Simulation summary

At the r2SCAN+rVV10 level, N substituting for Se (N(Se)) in rhombohedral Bi2Se3 (R-3m, no. 166) (Wyckoff position 6c, coordinated by 3 Bi at an average distance of 2.85 Å) shows a closest nitrogen–bismuth distance, charge state -1 of 2.24 angstrom and a N dopant offset from the lattice site at q = -1 of 0.73 angstrom.